First-principles data

α-cristobalite SiO2(101) with 4.9 single silanols per nm², Cl atom (in Cl4W; bonded to W; Cl-W 2.25 Å; one of 2 alike) of the adsorbed product of the step O-H* + WCl5 → O-WCl4* + HCl, coverage 0.61 per nm² by r²SCAN ΔSCF on r²SCAN+rVV10 geometries (remark: its lab check passed, but had no case like this; the product may have lower forms; less sure, as electrons probably drifted into a level that the hole pulls down) -> Cl 2p3/2 XPS binding energy referred to the vacuum level of the surface before adsorption and calibrated to a single measured peak 205.63 eV
hydroxyl-covered α-Al2O3(1-102) bearing 4.1 bridging and 4.1 terminal OH per nm², Cl atom (in Cl3Hf; bonded to Hf) of the adsorbed product of the step O-H* + HfCl4 → O-HfCl3* + HCl, surface coverage 0.82 nm⁻² by PBEsol ΔSCF on r²SCAN+rVV10 geometries (remark: its lab check passed, but had no case like this; the product may have lower forms) -> Cl 2p3/2 XPS binding energy referred to the vacuum level of the surface before adsorption and calibrated to a single measured peak 203.77 eV
bare (111)-oriented iridium surface, Cl atom (bonded to 3 Ir of the surface) of reacted SiCl2 (split into ClSi (on Ir) and Cl (on Ir)), surface coverage 0.98 nm⁻² by PBEsol ΔSCF on r²SCAN+rVV10 geometries (remark: its lab check passed, but had no case like this; other products may be lower) -> Cl 2p3/2 BE (vs. E_F, one-point calibration to experiment) 198.86 eV
bare (110)-oriented molybdenum surface, Cl atom (bonded to Si, and to Mo of the surface) of intact adsorbed SiH2Cl2, surface coverage 0.89 nm⁻² by PBEsol ΔSCF on r²SCAN+rVV10 geometries (remark: its lab check passed, but had no case like this; at best metastable, as a reacted form is lower) -> Cl 2p3/2 BE (vs. E_F, one-point calibration to experiment) 198.90 eV